Calculated properties

Ce$_{2}$Ni$_{2}$Al$_{3}$Si$_{5}$ (space group Cm, monoclinic) / r2SCAN meta-GGA / energy of mixing from CeNiAl4 and CeNiSi4 in the Cmcm structure: -28.07 meV/atom